Calculated properties

Sc4Te4Se in C2/m, No. 12, (110) slab, 15.1 Å film | HISS | calculated Eg: 0.0 eV
BaV2F6 in P-31m, No. 162, (11-20) slab, 8.3 Å film | HSE06 (remark: not the ground state) | magnetic moment: 0.7 Bohr magnetons per atom
La2AuGe in P4/mmm, No. 123, (110) slab, 5.1 Å film | r2SCAN+SOC | calculated Eg: 0.0 eV
BaGa3, slab model of the (10-11) surface, about 7 Å thick, with Ge for the outermost Ga | PBEsol | calculated Eg: 0.0 eV